According to r2SCAN-D4//PBE0-D3(BJ), the gas-phase reaction In(dmp) → In + dmp (dmp: 3-dimethylaminopropyl) (remark: not checked against measurements; spin-orbit coupling is treated only roughly) has a bond dissociation enthalpy (BDE) at 298 K of 225.1 kJ/mol.